| Formula | Symmetry | Case | Method | Result | experimental value |
|---|---|---|---|---|---|
| Li2Ag8Pb5Mg5S20 | I-4 | - | r²SCAN | bulk modulus 65 GPa | - |
| CsScTe2 | P63/mmc | - | r2SCAN+rVV10 | calculated band gap 1.12 eV | - |
| Ti2Ga5Ge | P4/mmm | - | r²SCAN | density 6.94 g/cm³; energy above competing phases 28 meV/atom; cohesive energy 3.79 eV/atom; states at Fermi level 0.23 per eV per atom | - |
| cesium ferrate | Pnma | - | r2SCAN+U | energy of formation -1.42 eV/atom | - |
| KSc(C2O4)2·4H2O | I41/a | - | r²SCAN | net moment 0.00 μB/atom | - |
| Sc6Al4N3 | Cmcm | - | r²SCAN | energy of formation -1.19 eV/atom | - |
| Zr3TaC3Bi2 | P3m1 | - | r²SCAN | volume 18.1 Å³/atom | - |
| Hf10Ge7 | P-31m | (20-21) surface | r²SCAN | work function 3.82 eV | - |
| Sr4ThC9 | Im-3m | - | HSE06 | calculated least direct gap 1.55 eV | - |
| Li2MgBr4 | Cmmm | - | r²SCAN | electronic permittivity by r2SCAN 3.21 | - |
| Ca2Ni7 | R-3m | - | r²SCAN | energy of formation -0.10 eV/atom | - |
| BaTi30Tc28 | P4/mmm | - | r²SCAN | largest atomic moment 0.11 μB; magnetisation 0.01 T; size of the spin polarisation at Fermi level 2 %; lead of parallel spins over the best other order 7 meV per magnetic atom | - |
| ZnGaAlTeSe3 | P1 | - | HSE06 | calculated least direct gap 2.37 eV; calculated band gap with spin-orbit coupling 2.25 eV | - |
| Li4CuGa2SbS8 | Pmn21 | (120) surface | r2SCAN+rVV10 | surface energy 0.46 J/m2 | - |
| Zr3Pb2N2 | P-3m1 | - | r²SCAN | energy of formation -1.12 eV/atom | - |
| LiZn2InTe4 | Pmn2_1 | - | HSE06 | calculated least direct gap 2.21 eV; density 5.12 g/cm³; energy above competing phases 10 meV/atom | - |
| diindium pentatelluride(0 0 1) surface | Cc | - | HSE06, as a correction to r2SCAN+rVV10 | ionisation energy by HSE06 5.16 eV; electron affinity by HSE06 at the most stable face 3.74 eV | - |
| Al2CTe | I-42d | - | r²SCAN | volume 18.7 Å³/atom | - |
| K3Mn2HfO6 | C2 | - | r2SCAN+U | energy of formation -2.35 eV/atom | - |
| Mo3Pd25In4 | P4mm | - | r²SCAN | bulk modulus 183 GPa | - |
| Cu2InGaSe4 | Pmn2_1 | - | r²SCAN | energy of formation -0.56 eV/atom | - |
| KYSe2 | R-3m | - | r2SCAN+rVV10 | bulk modulus 42 GPa | - |
| BiPtTe | P3m1 | - | r2SCAN+D4 | mean surface energy of the equilibrium shape 0.59 J/m²; share of the equilibrium shape on its main form of face 42 %; flatness of the equilibrium shape 1.82; elongation of the equilibrium shape 1; sphericity of the equilibrium shape 0.87; formation energy of a 5 nm particle -0.229 eV per atom | - |
| SrLa2Se4(1 0 0) surface | I-42d | - | r²SCAN | surface energy 0.63 J/m2 | - |
| Cs3Lu3HfO8 | P63/m | - | r²SCAN | energy of formation -3.10 eV/atom | - |
| Ta4S | P4/nmm | - | r2SCAN+rVV10 | exfoliation energy 42.9 meV/Å²; exfoliation energy without the dispersion term 12.1 meV/Å² | - |
| Fe7Co11 | Cmmm | compare: mixture | RPBE | volume in RPBE 11.73 Å³ per atom; formation energy in RPBE -0.032 eV per atom; largest moment on an atom in RPBE 2.84 μB | - |
| Sc4Bi3Te | Cmmm | - | r2SCAN+rVV10 | energy of formation -0.98 eV/atom | - |
| strontium thiogallate | Fddd | - | HSE06 | calculated band gap 3.98 eV | band gap = 4.4 eV (orthorhombic) |
| FeCoB(0 1 1) surface | Ima2 | - | r²SCAN | surface energy 2.87 J/m2 | - |
| Zr3In(1 0 0) surface | Pm-3n | - | the study of adsorption in HSE06+D4 (starting from r2SCAN's structures) | adsorption energy of H by HSE06+D4 -1.18 eV | - |
| AlZrF7 | P21/c | - | r²SCAN | shear modulus 72 GPa; Young's modulus 175 GPa | - |